Computed values

Q: What does hybrid DFT (HSE06) give for Rb2SnO2 (space group P212121)?
A: The electronic contribution to the dielectric constant is 3.44, the RI is 1.85, the birefringence Δn is 0.028, the sub-bandgap reflectance is 0.090 and the electronic dipole polarizability is 13.1 Å³ per formula unit.

Task: estimate the hybrid DFT (HSE06) result for NbSe2Cl2 (space group P-1).
Answer: electronic contribution to the dielectric constant 5.38, RI 2.32, birefringence Δn 0.372, sub-bandgap reflectance 0.158 and electronic dipole polarizability 16.8 Å³ per formula unit

Q: What does DFT (r2SCAN) give for chalcopyrite BeSnAs2 (space group I-42d)?
A: The electronic contribution to the dielectric constant is 11.5, the ionic dielectric constant is 1.82, the RI is 3.39, the birefringence Δn is 0.114, the sub-bandgap reflectance is 0.296 and the electronic dipole polarizability is 16.5 Å³ per formula unit.

Q: What does DFT (r2SCAN) give for chalcopyrite MgSiN2?
A: The electronic contribution to the dielectric constant is 4.16, the ionic dielectric constant is 4.34, the RI is 2.04, the birefringence Δn is 0.065, the sub-bandgap reflectance is 0.117 and the electronic dipole polarizability is 5.17 Å³ per formula unit.

Q: What does hybrid DFT (HSE06) give for rhombohedral Sr3IrO6 (space group #148)?
A: The electronic contribution to the dielectric constant is 4.14, the RI is 2.03, the birefringence Δn is 0.073, the sub-bandgap reflectance is 0.116 and the electronic dipole polarizability is 19.4 Å³ per formula unit.

Q: What does r2SCAN and r2SCAN+rVV10 give for Sr3TeSe2 (space group P-3m1)?
A: The electronic contribution to the dielectric constant is 4.99, the ionic dielectric constant is 5.33, the RI is 2.23, the birefringence Δn is 0.009, the sub-bandgap reflectance is 0.145 and the electronic dipole polarizability is 26.6 Å³ per formula unit.

Task: estimate the hybrid DFT (HSE06) result for orthorhombic Li3FeF6 (space group #33).
Answer: electronic contribution to the dielectric constant 2.16, RI 1.47, birefringence Δn 0.034, sub-bandgap reflectance 0.036 and electronic dipole polarizability 6.70 Å³ per formula unit

Q: What does DFT (r2SCAN) give for monoclinic Sr2Ge3O8 (space group #12)?
A: The electronic contribution to the dielectric constant is 3.41, the ionic dielectric constant is 8.01, the RI is 1.85, the birefringence Δn is 0.078, the sub-bandgap reflectance is 0.088 and the electronic dipole polarizability is 17.5 Å³ per formula unit.

Task: estimate the hybrid DFT (HSE06) result for rhombohedral MoTeS (space group #160).
Answer: electronic contribution to the dielectric constant 14.1, RI 3.76, birefringence Δn 1.502, sub-bandgap reflectance 0.336 and electronic dipole polarizability 12.4 Å³ per formula unit

Task: estimate the r2SCAN+U and HSE06 result for rhombohedral AgFe(CO3)2 (space group #148).
Answer: electronic contribution to the dielectric constant 3.74, ionic dielectric constant 6.49, RI 1.93, birefringence Δn 0.279, sub-bandgap reflectance 0.101 and electronic dipole polarizability 12.4 Å³ per formula unit

Task: estimate the hybrid DFT (HSE06) result for tetragonal Cu2InBSe4 (space group #82).
Answer: electronic contribution to the dielectric constant 7.89, RI 2.81, birefringence Δn 0.019, sub-bandgap reflectance 0.226 and electronic dipole polarizability 27.4 Å³ per formula unit

Q: What does r2SCAN and r2SCAN+rVV10 give for AgTeS (space group P1)?
A: The electronic contribution to the dielectric constant is 16.4, the ionic dielectric constant is 31.6, the RI is 4.05, the birefringence Δn is 1.269, the sub-bandgap reflectance is 0.365 and the electronic dipole polarizability is 14.5 Å³ per formula unit.

Q: What does hybrid DFT (HSE06) give for tetragonal AgGa5Se4S4 (space group #111)?
A: The electronic contribution to the dielectric constant is 5.92, the RI is 2.43, the birefringence Δn is 0.026, the sub-bandgap reflectance is 0.174 and the electronic dipole polarizability is 48.8 Å³ per formula unit.

Task: estimate the DFT (r2SCAN) result for orthorhombic RbSrPO4 (space group #62) (remark: has imaginary modes).
Answer: electronic contribution to the dielectric constant 2.75, RI 1.66, birefringence Δn 0.003, sub-bandgap reflectance 0.061, electronic dipole polarizability 9.04 Å³ per formula unit and highest polar LO phonon frequency 1092 cm⁻¹

Task: estimate the hybrid DFT (HSE06) result for hexagonal Nd3WO6(BO3) (space group #173).
Answer: electronic contribution to the dielectric constant 3.93, RI 1.98, birefringence Δn 0.017, sub-bandgap reflectance 0.108 and electronic dipole polarizability 21.4 Å³ per formula unit

Task: estimate the hybrid DFT (HSE06) result for KAlSiO4 (space group P31c).
Answer: electronic contribution to the dielectric constant 2.31, RI 1.52, birefringence Δn 0.003, sub-bandgap reflectance 0.043 and electronic dipole polarizability 7.32 Å³ per formula unit
In experiments on KAlSiO4 (kaliophilite), the refractive index is 1.532 (at 589 nm, single tabulated index). In experiments on KAlSiO4 (kalsilite, P63), the size of the birefringence is 0.005 (at 589 nm).

Task: estimate the DFT (r2SCAN) result for monoclinic Pm2O3 (space group #12).
Answer: electronic contribution to the dielectric constant 4.28, ionic dielectric constant 22.4, RI 2.07, birefringence Δn 0.046, sub-bandgap reflectance 0.121 and electronic dipole polarizability 9.57 Å³ per formula unit

Q: What does DFT (r2SCAN) give for rhombohedral SrBiO3 (space group #146)?
A: The electronic contribution to the dielectric constant is 4.58, the ionic dielectric constant is 17.5, the RI is 2.14, the birefringence Δn is 0.271, the sub-bandgap reflectance is 0.132 and the electronic dipole polarizability is 10.7 Å³ per formula unit.

Task: estimate the r2SCAN+U and HSE06 result for SrLaMnTaO6 (space group Pc).
Answer: electronic contribution to the dielectric constant 4.22, ionic dielectric constant 23.1, RI 2.05, birefringence Δn 0.023, sub-bandgap reflectance 0.119 and electronic dipole polarizability 16.4 Å³ per formula unit

Q: What does hybrid DFT (HSE06) give for monoclinic SrHf(AsO4)2 (space group #12)?
A: The electronic contribution to the dielectric constant is 2.94, the RI is 1.71, the birefringence Δn is 0.017, the sub-bandgap reflectance is 0.069 and the electronic dipole polarizability is 16.7 Å³ per formula unit.

Q: What does hybrid DFT (HSE06) give for rhombohedral MgZn2IrO6 (space group #146)?
A: The electronic contribution to the dielectric constant is 6.85, the RI is 2.62, the birefringence Δn is 0.114, the sub-bandgap reflectance is 0.200 and the electronic dipole polarizability is 16.5 Å³ per formula unit.

Q: What does hybrid DFT (HSE06) give for hexagonal YAl3C3 (space group #194)?
A: The electronic contribution to the dielectric constant is 9.33, the RI is 3.05, the birefringence Δn is 0.167, the sub-bandgap reflectance is 0.257 and the electronic dipole polarizability is 15.4 Å³ per formula unit.

Q: What does DFT (r2SCAN) give for LiSr2Al(CN2)4 (space group C2/c)?
A: The electronic contribution to the dielectric constant is 3.06, the ionic dielectric constant is 8.28, the RI is 1.75, the birefringence Δn is 0.448, the sub-bandgap reflectance is 0.074 and the electronic dipole polarizability is 22.0 Å³ per formula unit.

Task: estimate the r2SCAN and r2SCAN+rVV10 result for Tl2SiSe3 (space group P-1).
Answer: electronic contribution to the dielectric constant 7.50, ionic dielectric constant 12.0, RI 2.74, birefringence Δn 0.290, sub-bandgap reflectance 0.216 and electronic dipole polarizability 28.0 Å³ per formula unit